Simulation summary

crystal & space group & functional & result \\
\hline
Y4(Te4O10)(SO4)4 & No. 2 & r²SCAN & number of electrons in occupied 4d states per Y atom 1.1; occupied Y 4d band center relative to the valence band maximum -3.48 eV; number of electrons in occupied 5s states per Te atom 1.3; occupied Te 5s band center relative to the valence band maximum -7.61 eV; number of electrons in occupied 5p states per Te atom 1.9; occupied Te 5p band center relative to the valence band maximum -3.63 eV \\
MgPdAl2 & No. 62 & r²SCAN & number of electrons in occupied 4d states per Pd atom 9.4; occupied Pd 4d band center relative to the Fermi level -4.39 eV; number of electrons in occupied 3p states per Al atom 2.5; occupied Al 3p band center relative to the Fermi level -3.45 eV \\
AgSn2As3 & No. 9 & r2SCAN+rVV10 & number of electrons in occupied 4d states per Ag atom 9.8; occupied Ag 4d band center relative to the Fermi level -4.62 eV; number of electrons in occupied 5s states per Sn atom 1.3; occupied Sn 5s band center relative to the Fermi level -8.39 eV; number of electrons in occupied 5p states per Sn atom 2.2; number of electrons in occupied 4s states per As atom 1.7 \\
Zr4RhPt & Cmmm & r²SCAN & number of electrons in occupied 4d states per Zr atom 3.0; occupied Zr 4d band center relative to the Fermi level -1.87 eV; number of electrons in occupied 4d states per Rh atom 8.3; occupied Rh 4d band center relative to the Fermi level -2.79 eV; number of electrons in occupied 5d states per Pt atom 8.9; occupied Pt 5d band center relative to the Fermi level -4.13 eV \\
C16H13NO4S & No. 2 & r2SCAN+rVV10 & number of electrons in occupied 2p states per N atom 3.7; occupied N 2p band center relative to the valence band maximum -5.56 eV; number of electrons in occupied 3p states per S atom 1.5; occupied S 3p band center relative to the valence band maximum -7.77 eV \\
Yb4AmO(BO3)3 & No. 8 & r²SCAN & number of electrons in occupied 5d states per Yb atom 0.9; occupied Yb 5d band center relative to the Fermi level -6.92 eV; number of electrons in occupied 4f states per Yb atom 13.7; occupied Yb 4f band center relative to the Fermi level -0.51 eV; number of electrons in occupied 6d states per Am atom 1.0; occupied Am 6d band center relative to the Fermi level -6.02 eV \\
Y2Pt6ZnB & No. 166 & r²SCAN & number of electrons in occupied 4d states per Y atom 1.9; occupied Y 4d band center relative to the Fermi level -3.06 eV; number of electrons in occupied 5d states per Pt atom 9.0; occupied Pt 5d band center relative to the Fermi level -3.39 eV; number of electrons in occupied 3d states per Zn atom 9.9; occupied Zn 3d band center relative to the Fermi level -7.35 eV \\
RbMgSbS3 & No. 11 & r2SCAN+rVV10 & number of electrons in occupied 4p states per Rb atom 6.0; occupied Rb 4p band center relative to the valence band maximum -10.26 eV; number of electrons in occupied 5s states per Sb atom 1.9; occupied Sb 5s band center relative to the valence band maximum -7.69 eV; number of electrons in occupied 5p states per Sb atom 2.3; number of electrons in occupied 3p states per S atom 5.0 \\
Zr3AsP2 & No. 194 & r²SCAN & number of electrons in occupied 4d states per Zr atom 3.1; occupied Zr 4d band center relative to the Fermi level -3.39 eV; number of electrons in occupied 4s states per As atom 1.5; occupied As 4s band center relative to the Fermi level -11.52 eV; number of electrons in occupied 4p states per As atom 3.8; occupied As 4p band center relative to the Fermi level -3.53 eV \\
K3Na3MgBr8 & No. 166 & r2SCAN+rVV10 & number of electrons in occupied 3p states per K atom 6.0; occupied K 3p band center relative to the valence band maximum -11.60 eV; number of electrons in occupied 4p states per Br atom 5.8; occupied Br 4p band center relative to the valence band maximum -0.83 eV \\
ScMgZnAl & No. 216 & r²SCAN & number of electrons in occupied 3d states per Sc atom 2.3; occupied Sc 3d band center relative to the Fermi level -2.10 eV; number of electrons in occupied 3d states per Zn atom 10; occupied Zn 3d band center relative to the Fermi level -7.78 eV; number of electrons in occupied 3p states per Al atom 3.2; occupied Al 3p band center relative to the Fermi level -2.83 eV \\
La8Sn5Bi & No. 82 & r²SCAN & number of electrons in occupied 5p states per Sn atom 3.0; occupied Sn 5p band center relative to the Fermi level -1.61 eV; number of electrons in occupied 6s states per Bi atom 1.6; occupied Bi 6s band center relative to the Fermi level -10.93 eV; number of electrons in occupied 6p states per Bi atom 3.6; occupied Bi 6p band center relative to the Fermi level -2.52 eV \\
Na3Sc2InO6 & C2/m & r²SCAN & number of electrons in occupied 3d states per Sc atom 1.2; occupied Sc 3d band center relative to the valence band maximum -1.99 eV; number of electrons in occupied 5s states per In atom 0.6; occupied In 5s band center relative to the valence band maximum -5.02 eV; number of electrons in occupied 5p states per In atom 0.7; occupied In 5p band center relative to the valence band maximum -2.64 eV \\
Ni3InSn5 & P6/mmm & r²SCAN & number of electrons in occupied 3d states per Ni atom 8.9; occupied Ni 3d band center relative to the Fermi level -2.05 eV; number of electrons in occupied 5s states per In atom 1.6; occupied In 5s band center relative to the Fermi level -4.25 eV; number of electrons in occupied 5p states per In atom 1.4; occupied In 5p band center relative to the Fermi level -4.02 eV \\
Pt2Zn3In2 & No. 194 & r²SCAN & number of electrons in occupied 5p states per In atom 2.3; occupied In 5p band center relative to the Fermi level -3.57 eV \\
Ti2NbIn & No. 123 & r²SCAN & number of electrons in occupied 3d states per Ti atom 2.8; occupied Ti 3d band center relative to the Fermi level -1.16 eV; number of electrons in occupied 4d states per Nb atom 4.5; occupied Nb 4d band center relative to the Fermi level -1.37 eV; number of electrons in occupied 5s states per In atom 1.2; occupied In 5s band center relative to the Fermi level -5.92 eV \\
CuCoGaF6 & No. 163 & r2SCAN+U & number of electrons in occupied 4p states per Ga atom 0.5; occupied Ga 4p band center relative to the valence band maximum -8.55 eV; number of electrons in occupied 2p states per F atom 5.6; occupied F 2p band center relative to the valence band maximum -7.21 eV \\
Ba3CaSn2O9 & No. 164 & r²SCAN & number of electrons in occupied 5p states per Ba atom 5.9; occupied Ba 5p band center relative to the Fermi level -10.67 eV; number of electrons in occupied 5s states per Sn atom 0.6; occupied Sn 5s band center relative to the Fermi level -6.10 eV; number of electrons in occupied 5p states per Sn atom 0.9; occupied Sn 5p band center relative to the Fermi level -3.42 eV \\
LaRhCu & No. 74 & r²SCAN & number of electrons in occupied 5d states per La atom 2.3; occupied La 5d band center relative to the Fermi level -2.76 eV; number of electrons in occupied 4f states per La atom 0.2; occupied La 4f band center relative to the Fermi level -2.15 eV; number of electrons in occupied 4d states per Rh atom 8.4; occupied Rh 4d band center relative to the Fermi level -2.44 eV \\
V3SIBr6 & Cm & r2SCAN+U+rVV10 & number of electrons in occupied 3d states per V atom 3.5; occupied V 3d band center relative to the valence band maximum -1.82 eV; number of electrons in occupied 3p states per S atom 4.6; occupied S 3p band center relative to the valence band maximum -2.37 eV; number of electrons in occupied 5p states per I atom 5.2; occupied I 5p band center relative to the valence band maximum -2.37 eV \\
Ba4AgSn3O12 & No. 229 & r²SCAN & number of electrons in occupied 5p states per Sn atom 0.9; occupied Sn 5p band center relative to the Fermi level -4.43 eV; number of electrons in occupied 2p states per O atom 5.2; occupied O 2p band center relative to the Fermi level -2.23 eV \\
potassium pyrosulphate (K2S2O7) & No. 15 & r²SCAN & number of electrons in occupied 3p states per K atom 6.0; occupied K 3p band center relative to the valence band maximum -10.64 eV; number of electrons in occupied 3p states per S atom 1.3; occupied S 3p band center relative to the valence band maximum -6.05 eV; number of electrons in occupied 2p states per O atom 4.9; occupied O 2p band center relative to the valence band maximum -2.64 eV \\
Ni2PtZn & No. 123 & r²SCAN & number of electrons in occupied 3d states per Ni atom 8.9; occupied Ni 3d band center relative to the Fermi level -1.72 eV; number of electrons in occupied 5d states per Pt atom 9.2; occupied Pt 5d band center relative to the Fermi level -3.65 eV; number of electrons in occupied 3d states per Zn atom 10; occupied Zn 3d band center relative to the Fermi level -7.28 eV \\
Rb2PdTe2 & No. 71 & r2SCAN+rVV10 & number of electrons in occupied 5p states per Te atom 4.8; occupied Te 5p band center relative to the valence band maximum -1.94 eV \\
Sc2Ru4Ga3 & No. 12 & r²SCAN & number of electrons in occupied 4p states per Ga atom 2.2; occupied Ga 4p band center relative to the Fermi level -3.17 eV \\
LaOsSi & P4/nmm & r²SCAN & number of electrons in occupied 5d states per La atom 2.2; occupied La 5d band center relative to the Fermi level -2.07 eV; number of electrons in occupied 4f states per La atom 0.2; occupied La 4f band center relative to the Fermi level -1.82 eV; number of electrons in occupied 5d states per Os atom 7.1; occupied Os 5d band center relative to the Fermi level -2.66 eV \\
Sr2Rh4GaGe3 & P-4m2 & r²SCAN & number of electrons in occupied 4d states per Rh atom 8.5; occupied Rh 4d band center relative to the Fermi level -2.71 eV; number of electrons in occupied 4s states per Ga atom 1.3; occupied Ga 4s band center relative to the Fermi level -6.65 eV; number of electrons in occupied 4p states per Ga atom 2.1; occupied Ga 4p band center relative to the Fermi level -3.30 eV \\
VMnAs & P4/nmm & r²SCAN & number of electrons in occupied 3d states per V atom 4.1; occupied V 3d band center relative to the Fermi level -2.12 eV; number of electrons in occupied 3d states per Mn atom 5.6; occupied Mn 3d band center relative to the Fermi level -3.45 eV; number of electrons in occupied 4s states per As atom 1.6; occupied As 4s band center relative to the Fermi level -12.58 eV \\
PbSn2Se3 & No. 164 & r2SCAN+rVV10 & number of electrons in occupied 4p states per Se atom 4.5; occupied Se 4p band center relative to the Fermi level -3.44 eV \\
Ag2AtF·H2O & No. 4 & r2SCAN+rVV10 & number of electrons in occupied 6p states per At atom 5.3; occupied At 6p band center relative to the valence band maximum -2.42 eV; number of electrons in occupied 2p states per F atom 5.7; occupied F 2p band center relative to the valence band maximum -3.89 eV \\
CeYb(PO4)2 & No. 5 & r2SCAN+U & number of electrons in occupied 4f states per Yb atom 13.1; occupied Yb 4f band center relative to the Fermi level -1.79 eV; number of electrons in occupied 3p states per P atom 1.0; occupied P 3p band center relative to the Fermi level -6.74 eV; number of electrons in occupied 2p states per O atom 4.9; occupied O 2p band center relative to the Fermi level -4.40 eV \\
Ni5ZnTe & No. 123 & r²SCAN & number of electrons in occupied 3d states per Ni atom 9.0; occupied Ni 3d band center relative to the Fermi level -1.77 eV; number of electrons in occupied 3d states per Zn atom 10; occupied Zn 3d band center relative to the Fermi level -7.14 eV; number of electrons in occupied 5s states per Te atom 1.7; occupied Te 5s band center relative to the Fermi level -13.12 eV \\